Computed values

Al2SbBi (R3m) | PBE | theoretical VBM–CBM gap: 0.19 eV
trigonal AlLuO3 (P3m1) | HSE06 | theoretical VBM–CBM gap: 4.79 eV
tetragonal MnCoNi6 (P4/mmm), +1.6% equibiaxial strain in (001) | optB88-vdW | theoretical VBM–CBM gap: 0.00 eV
B20 CoSi (P213), +0.5% biaxial strain in the (001) plane | LDA | theoretical VBM–CBM gap: 0.00 eV